Simulation summary

Calculations on BaCa2Cu2Si2 (R-3m) with MACE-MPA-0 (machine-learned potential) yield a C44 of 11.81 GPa, an isotropic Poisson ratio (VRH) of 0.223, a longitudinal wave velocity of the polycrystalline aggregate of 3.728 km s⁻¹, a transverse acoustic velocity vT in polycrystalline form of 2.227 km s⁻¹ and a ΘD (elastic) of 245.1 K.
Calculations on Ta3VC2P2 (P-3m1) with GGA-PBEsol yield a D(E) averaged from about 0.4 eV below to about 0.4 eV above EF of 0.371 states/eV per atom.
Calculations on Hf5WCo4 intermetallic (#123) with GGA-PBEsol yield a ΔEf of -0.28 eV/atom.
Calculations on YScTl2S4 (P2/m) with LDA (VWN) yield a calculated Eg of 0.83 eV.
Calculations on calcium tungsten oxide (CaWO4) (#88) with HSE06 yield a ΔEf of -2.67 eV/atom. When it is measured, the formation enthalpy is -392.5 kcal/mol, or -2.837 eV/atom (298 K).
With GGA-PBEsol, we obtain for strontium lead telluride (SrPb2Te3) (#164) (lattice fixed to that of SrCa2Te3) a median optical transition energy E_med of 2.876 eV.
With r²SCAN, we obtain for Al4NP2As (#6) an incompressibility of 100 GPa.
Calculations on La8P4Se2S (#12) (under uniaxial strain of -0.8% in the [010] direction) with GGA-PBEsol yield a V/N of 27.8 Å³ per atom.
With PET-MAD-S 1.6 (machine-learned potential), we obtain for Sr4Zn3Si (Pmm2) (remark: without LO-TO splitting) a maximum zone-center phonon frequency (no LO-TO splitting) of 235 cm^-1.
Calculations on molybdenum copper telluride (MoCu3Te4) (#215) with MACE-MPA-0 (machine-learned potential) yield a V/N of 26.3 Å³ per atom.
Calculations on Cr3FeAl4 intermetallic (#123) with MACE-MPA-0 (machine-learned potential) (remark: not the ground state) yield a ΔEf of -0.07 eV/atom.
With HSE06, we obtain for Mo3GeSi5 (#107) ((110) biaxial strain, ε = +2%) a calculated Eg of 0.00 eV.
With GGA-PBEsol, we obtain for indium gallium telluride (InGaTe2) (#140) a ΔEf of -0.27 eV/atom.
With TASK, we obtain for C2H8N2 (#14) (under 4 GPa) a conduction-band effective mass of 0.60 m0.
With LDA, we obtain for TaMoCo5Cu intermetallic (#123) a D(E) averaged from about 0.2 eV below to about 0.2 eV above EF of 0.621 states/eV per atom and a maximum local spin moment of 0.000 μ_B.
With TPSSh, we obtain for MgCd3STe3 (#160) a calculated minimum direct band gap of 1.288 eV.